DFT results

formula	symmetry	system	functional	M$_{tot}$ per cell [Bohr magnetons]	maximum atom-resolved spin moment [Bohr magnetons]
trigonal KNiRhCl$_{6}$	P312, #149	neutral Ni-on-Cl antisite defect ($\mathrm{Ni_{Cl}}$), 27-atom cell	WC	7	1.416
rhombohedral AgNCO	R$\bar{3}$, #148	Co substituting for Ag ($\mathrm{Co_{Ag}}$), 8.33% Co	BEEF-vdW	2	1.895
tetragonal Zn$_{4}$S$_{2}$SeTe	I$\bar{4}$, #82	Sb substituting for Se ($\mathrm{Sb_{Se}}$), 1 in 5	LDA	0.930	0.174
antifluorite Mg$_{2}$Si	-	Zr substituting for Mg ($\mathrm{Zr_{Mg}}$), 1 in 32	LAK	1.999	0.697